Computed values

crystal & space group & theory & shear modulus [GPa] & Young's modulus [GPa] \\
\hline
D022 VAl$_{3}$ & - & r²SCAN & 111 & 260 \\
Li$_{2}$EuCd & Fm$\bar{3}$m, #225 & r²SCAN & 6 & 16 \\
LaNiIn$_{2}$ & Cmcm, #63 & r²SCAN & 29 & 76 \\
CsNO2 & Cmcm & r2SCAN+rVV10 & 8 & 22 \\